DFT results

Compound & Space group & Case & Functional & Remark & Result \\
\hline
silicon & - & substitutional Cu, charge 0, spin 1/2, about Cs symmetry, nucleus: Si with 3 Si at 2.32 to 2.39 Å and 1 Cu at 2.33 Å, 3.67 Å from the atom with the most spin & r2SCAN on HSE06 geometries & not the lowest state that a search found; not HSE06's ground state; may be spin-contaminated; sensitive to the k-mesh & ∫(ρ↑ − ρ↓) dV over the atom's Voronoi cell -0.077 electrons \\
4H-SiC & P63mc & Zn on Si's site, 4H polytype, charge +1, spin 3/2, on the hexagonal site of Si, about C3v symmetry, nucleus: Si with 4 C at 1.87 to 1.89 Å, 1.87 Å from the atom with the most spin, mean of 6 alike & HSE06 & - & ∫(ρ↑ − ρ↓) dV over the atom's Voronoi cell 0.007 electrons; site-projected net spin of s character (PAW sphere) -0.003 electrons; p-orbital spin population in the atom's PAW sphere -0.002 electrons; integrated d spin density inside the atomic PAW sphere 0.010 electrons \\
beta-silicon nitride & P6$_{3}$/m, No. 176 & defect pair of Ge at the Si position and an interstitial H atom, charge 0, spin 1/2, about Cs symmetry, nucleus: Si with 4 N at 1.71 to 1.74 Å, 2.91 Å from the atom with the most spin, mean of 2 alike & HSE06 & this charge is never the stable one & ∫(ρ↑ − ρ↓) dV over the atom's Voronoi cell 0.001 electrons; site-projected net spin of s character (PAW sphere) -0.001 electrons; integrated d spin density inside the atomic PAW sphere 0.001 electrons \\
sinoite (disilicon dinitride oxide) & - & defect pair of F at the O position and a Si vacancy defect, charge -2, spin 1/2, about C1 symmetry, nucleus: Si with 1 O at 1.63 Å and 3 N at 1.68 to 1.76 Å, 1.68 Å from the atom with the most spin, mean of 2 alike & HSE06 & - & ∫(ρ↑ − ρ↓) dV over the atom's Voronoi cell 0.007 electrons; site-projected net spin of s character (PAW sphere) -0.004 electrons; p-orbital spin population in the atom's PAW sphere -0.004 electrons; integrated d spin density inside the atomic PAW sphere 0.011 electrons \\
quartz (silica) & P3$_{2}$21, No. 154 & defect pair of C at the O position and Mg at the Si position, charge 0, spin 1, about C1 symmetry, nucleus: Si with 4 O at 1.59 to 1.69 Å, 2.75 Å from the atom with the most spin & HSE06 & the ground state is unsure & ∫(ρ↑ − ρ↓) dV over the atom's Voronoi cell 0.018 electrons; site-projected net spin of s character (PAW sphere) 0.005 electrons; p-orbital spin population in the atom's PAW sphere 0.009 electrons; integrated d spin density inside the atomic PAW sphere 0.005 electrons \\
hexagonal lanthanum oxide & - & native O interstitial, charge -1, spin 1/2, about C2h symmetry, nucleus: La with 8 O at 2.39 to 2.83 Å, 2.69 Å from the atom with the most spin, mean of 2 alike & DD-PBE0 on HSE06 geometries & this charge is never the stable one & ∫(ρ↑ − ρ↓) dV over the atom's Voronoi cell -0.003 electrons \\
cubic yttrium oxide & Ia-3, No. 206 & native O interstitial, charge +1, spin 1/2, about C1 symmetry, nucleus: Y with 7 O at 2.18 to 2.33 Å, 2.31 Å from the atom with the most spin & PBEsol on HSE06 geometries & - & ∫(ρ↑ − ρ↓) dV over the atom's Voronoi cell -0.005 electrons \\
monoclinic HfO2 & P21/c & W on Hf's site, charge 0, spin 1, about C1 symmetry, nucleus: Hf with 7 O at 2.04 to 2.25 Å, 3.41 Å from the atom with the most spin, mean of 2 alike & r2SCAN on HSE06 geometries & - & ∫(ρ↑ − ρ↓) dV over the atom's Voronoi cell 0.007 electrons \\